Calculated properties

According to DFT (PBEsol), rhombohedral HgZn$_{4}$Te$_{5}$ (R3m) (uniaxially strained by +1.5% along [1$\bar{1}$00]) has a calculated direct band gap of 0.371 eV.
According to HISS, Sn6SSeTe4 (P3m1) (at the lattice parameters of Ge6SSeTe4) has a calculated bandgap energy of 0.00 eV.
According to HSE06+D3(BJ), monoclinic AuAlSSe (Pm) has a conduction-band effective mass of 0.32 m₀.
According to DFT (r2SCAN), tetragonal SnCdSeTe (P4mm) has a cell volume per atom of 28.3 Å³/atom.